crystal & case & functional & remark & result \\
\hline
a free-standing (101) film of 5 cation layers cut from tetragonal (P42/nmc) HfO2 & indexed on a 3.6 × 3.6 × 5.2 Å cell, with 6 H2O taken up on each face per 45 Å² cell & one-shot HSE06 on r2SCAN+rVV10 orbitals and geometries & not checked against measurements & energy above the monoclinic bulk (space group P21/c), with H₂O referenced to the free molecule at 0 K -9.7 meV per cation; relative energy of the parent bulk polymorph, referenced to bulk monoclinic P21/c 155.5 meV per cation \\
freestanding (001)-oriented monoclinic ZrO₂ (P21/c) thin film with a thickness of 4 cation layers & after adsorption of 2 H₂O per 27 Å² on each of the two surfaces & r2SCAN on r2SCAN+rVV10 geometries & not checked against measurements & energy above the monoclinic bulk (space group P21/c), with H₂O referenced to the free molecule at 0 K -39.6 meV per cation \\